Ga2NSb (space group Pmc2_1), under uniaxial strain of -1.2% in the [100] direction; r²SCAN; min. optical phonon freq. at Γ (imag. as negative): 40.57 cm-1
SrPb4Se5 (space group Immm); GGA-PBEsol; min. optical phonon freq. at Γ (imag. as negative): 36.11 cm-1